DFT results

We ran PBEsol on Na3Fr2Br5 (space group C2/m, no. 12) and found that its cell volume per atom is 35.1 A^3/atom.
We ran PET-OMAD-S (machine-learned potential) on Ag10AuPt (space group Cm, no. 8) and found that its cell volume per atom is 16.5 A^3/atom.
We ran rVV10 on Ti2Mo3S5Se5 (space group Cm, no. 8) and found that its cell volume per atom is 20.7 A^3/atom.
We ran PBEsol on Ag2SrGeS4 (space group I222, no. 23) and found that its cell volume per atom is 21.7 A^3/atom.
When HfS2 (space group R-3m, no. 166) is calculated with SevenNet-l3i5+D3(BJ) (machine-learned potential), the cell volume per atom is 22.1 A^3/atom.
When GaPd6CaSr (space group Cm, no. 8) is calculated with HISS, the cell volume per atom is 18.8 A^3/atom.
When MgGa2GeN4 (space group Amm2) is calculated with PET-OMAD-S (machine-learned potential), the cell volume per atom is 11.7 A^3/atom.
We ran PBEsol on Ga4Ag2VZr (space group P4mm, no. 99) and found that its cell volume per atom is 16.3 A^3/atom.
We ran r2SCAN on IrFeYSi2 (space group I-4m2, no. 119) and found that its cell volume per atom is 15.7 A^3/atom.
When MgBa2AsSb (space group Cmc2_1, no. 36) is calculated with HSE06, the cell volume per atom is 35.3 A^3/atom.
We ran PBEsol on Mo5W6Nb (space group Immm, no. 71) and found that its cell volume per atom is 15.7 A^3/atom.
We ran r2SCANh on CaSrBa2Te4 (space group P2/m, no. 10) and found that its cell volume per atom is 39.4 A^3/atom.